Computed values

gas-phase reaction TiCpCl3 → TiCpCl2 + Cl by RPBE//PBE0-D3(BJ) (remark: not checked against measurements) -> molar enthalpy of reaction at 298 K 345.2 kJ/mol
gas-phase reaction ZrCp2Cl2 → ZrCpCl2 + Cp by ωB97M-V//PBE0-D3(BJ) (remark: not checked against measurements) -> molar enthalpy of reaction at 298 K 370.3 kJ/mol